Computed values

PET-OMat-S (machine-learned potential) gives MnCu3N (Pm-3m) an energy of mixing from Cu4N and Mn4N in the Pm-3m structure of 271.9 meV/atom.